When a Ga atom (bonded to 4 O; 3.99 Å from the defect) at interstitial H (charge +1; as a hydroxyl; nearest metals Ga at 2.4 Å, Ga at 2.6 Å, Zn at 2.7 Å, Zn at 2.9 Å and In at 3.2 Å) in low-density a-InGaZnO4 model with ρ = 4.75 g·cm⁻³ is calculated with LAK on r²SCAN geometries (remark: such values missed their lab check; a learned potential made the glass; the sign means little, as η is near 1), the ⁷¹Ga C_Q is 13.6 MHz.